gold antimonide Au₃Sb₂, (0001)-cut slab, around 8 angstroms thick, outermost gold swapped out for platinum by HSE06 → computed E_g 0.00 eV